Simulation summary

Task: estimate the r²SCAN+rVV10 with HSE06 band edges result for a Sn_La center in hexagonal La3CuSnSe7 (P63) (defect formation energy minimized over growth conditions).
Answer: formation energy (EF = Eg/2) 0.53 eV

Q: What does r²SCAN with HSE06 band edges give for an Al_Zn center in triclinic AgZn3GaS5 (P1) (Wyckoff position 1a at (0.5, 0.34, 1.0), chemical potentials most favourable to the defect)?
A: The formation energy (EF = Eg/2) is 0.16 eV.

Q: What does r²SCAN+rVV10 with HSE06 band edges give for a Sn_Cd center in tetragonal Cd2SnSiAs4 (I-4) (Wyckoff position 2a at (0, 0, 0), chemical potentials most favourable to the defect)?
A: The formation energy (EF = Eg/2) is 0.42 eV.

Q: What does r²SCAN with HSE06 band edges give for a F_i center in triclinic Ba(AsF6)F (P-1) (defect formation energy minimized over growth conditions)?
A: The formation energy (EF = Eg/2) is 1.14 eV.

Task: estimate the r²SCAN with HSE06 band edges result for a v_Al center in monoclinic Y4Al2O9 (P21/c) (4e (0.22, 0.18, 0.63), under optimal growth conditions for forming this defect) (remark: further charges may be stable).
Answer: formation energy (EF = Eg/2) 3.04 eV

Task: estimate the r²SCAN with HSE06 band edges result for interstitial S in Ga5As3S3 (Pmm2) (in the growth that favours it most) (remark: further charges may be stable).
Answer: formation energy (EF = Eg/2) 2.24 eV

Task: estimate the r²SCAN with HSE06 band edges result for a F_O center in orthorhombic Ba(OH)Br (Pnma) (defect formation energy minimized over growth conditions).
Answer: formation energy (EF = Eg/2) 2.04 eV

Q: What does r²SCAN with HSE06 band edges give for Cr on Lu's site in scheelite-type LuVO4 (I41/a) (in the growth that favours it most)?
A: The formation energy (EF = Eg/2) is 1.51 eV.

Q: What does r²SCAN with HSE06 band edges give for a v_Mo center in monoclinic Bi3InMo2O12 (C2/c) (defect formation energy minimized over growth conditions) (remark: further charges may be stable)?
A: The formation energy (EF = Eg/2) is 4.86 eV.

Task: estimate the r²SCAN with HSE06 band edges result for an As_Ga center in quartz-type GaAsO4 (defect formation energy minimized over growth conditions) (remark: further charges may be stable).
Answer: formation energy (EF = Eg/2) 0.93 eV

Q: What does r²SCAN with HSE06 band edges give for a H_i center in orthorhombic AgNiSbS3 (P212121) (defect formation energy minimized over growth conditions) (remark: further charges may be stable)?
A: The formation energy (EF = Eg/2) is 1.20 eV.

Q: What does r²SCAN+rVV10 with HSE06 band edges give for Li on Hg's site in MgHg2CdTe4 (I-42m) (in the growth that favours it most)?
A: The formation energy (EF = Eg/2) is 0.31 eV.

Q: What does r²SCAN with HSE06 band edges give for a Sr_Ag center in rhombohedral AgInS2 (R-3m) (defect formation energy minimized over growth conditions)?
A: The formation energy (EF = Eg/2) is 0.04 eV.

Task: estimate the r²SCAN with HSE06 band edges result for a Mg_Ga center in orthorhombic BaGa4O7 (Pmn21) (4b site (0.25, 0.19, 0.48), under growth conditions most favorable to the defect).
Answer: formation energy (EF = Eg/2) 1.34 eV

Q: What does r²SCAN with HSE06 band edges give for a v_Si center in orthorhombic SrSi6N8 (Imm2) (defect at 4d (0, 0.37, 0.49), synthesis conditions under which it forms most readily)?
A: The formation energy (EF = Eg/2) is 6.65 eV.

Q: What does r²SCAN with HSE06 band edges give for S vacancy in LaOS (Cmce) (in the growth that favours it most)?
A: The formation energy (EF = Eg/2) is 0.68 eV.

Q: What does r²SCAN+rVV10 with HSE06 band edges give for a F_Br center in monoclinic C12H18Br4 (Cc) (4a site (0.28, 0.33, 0.79), in equilibrium with the host's decomposition products) (remark: further charges may be stable)?
A: The formation energy (EF = Eg/2) is 0.60 eV.

Q: What does r²SCAN with HSE06 band edges give for a Cu_i center in triclinic WO3 (defect formation energy minimized over growth conditions) (remark: further charges may be stable)?
A: The formation energy (EF = Eg/2) is -0.89 eV.

Q: What does r²SCAN+rVV10 with HSE06 band edges give for a v_Ba center in orthorhombic BaYCuTe3 (Cmcm) (defect formation energy minimized over growth conditions)?
A: The formation energy (EF = Eg/2) is 0.24 eV.

Q: What does r²SCAN+rVV10 with HSE06 band edges give for a Li_Zn center in monoclinic ZnInGeAs3 (Cm) (defect formation energy minimized over growth conditions)?
A: The formation energy (EF = Eg/2) is 0.57 eV.

Task: estimate the r²SCAN+rVV10 with HSE06 band edges result for a H_i center in tetragonal Ca5Bi3F (I4/mcm) (defect formation energy minimized over growth conditions).
Answer: formation energy (EF = Eg/2) 0.59 eV

Q: What does r²SCAN with HSE06 band edges give for Ag vacancy in NaAgZnF4 (Imma) (in the growth that favours it most) (remark: further charges may be stable)?
A: The formation energy (EF = Eg/2) is 0.29 eV.

Task: estimate the r²SCAN+rVV10 with HSE06 band edges result for a Te_I center in alpha-ZrI2 (P21/m) (2e (0.95, 0.25, 0.65), under optimal growth conditions for forming this defect).
Answer: formation energy (EF = Eg/2) 0.44 eV

Task: estimate the r²SCAN with HSE06 band edges result for a v_Hg center in monoclinic Cu2HgSiTe2S2 (C2) (defect formation energy minimized over growth conditions) (remark: further charges may be stable).
Answer: formation energy (EF = Eg/2) 0.58 eV